Task: estimate the HSE06 result for Cd2ZnSe2Te (space group P3m1).
Answer: theoretical direct gap Eg,dir 1.474 eV, mh* (harmonic average over directions) 0.265 mₑ and optical transition energy (median) 5.655 eV

Q: What does r²SCAN give for CuAuSn (space group I4/mmm) (+3% biaxial strain in the (001) plane)?
A: The DOS near EF (about ±0.2 eV) is 0.319 states/eV per atom and the ⟨σ∥⟩ (tension positive) is 2.429 GPa.

Task: estimate the LDA result for SiP4Se7 (space group P-3m1).
Answer: E_form -0.01 eV/atom

Q: What does PBEsol give for CdZrSi2O7 (space group C2) (uniaxial strain ∥ [100]: -1.5%)?
A: The electron effective mass m* is 0.53 mₑ.

Q: What does r2SCAN+rVV10 give for GeSn2Zn3O6 (space group P4mm)?
A: The E_form is -1.29 eV/atom.

Q: What does PBEsol give for the Fe-Co-Pt-Ni compound Fe3Co2Pt6Ni (space group Amm2) (pressurized to 4.5 GPa)?
A: The atomic volume is 12.9 Å^3/atom.

Task: estimate the r²SCAN result for Au5ScS4 (space group P-1).
Answer: theoretical direct gap Eg,dir 0.663 eV

Q: What does EAM (force field) give for TaMoCo3Al3 (space group Pmm2)?
A: The atomic volume is 14.5 Å^3/atom.

Q: What does PET-OMat-S (machine-learned potential) give for Sc3S4 (space group C2/m)?
A: The atomic volume is 20.3 Å^3/atom.

Task: estimate the BEEF-vdW result for the Mo-Co compound MoCo3 (space group R-3m).
Answer: DOS near EF (about ±0.4 eV) 0.936 states/eV per atom, spin polarization near the Fermi level -5.39 % and largest on-site spin moment 0.481 Bohr magnetons

Q: What does PET-OMat-S (machine-learned potential) give for Heusler Co2FeIn (space group Fm-3m)?
A: The bulk modulus is 157 GPa.

Q: What does PBEsol+SOC give for the Ti-Ni compound TiNi7 (space group P-6m2)?
A: The magnetization M is 0.15 μ_B/atom.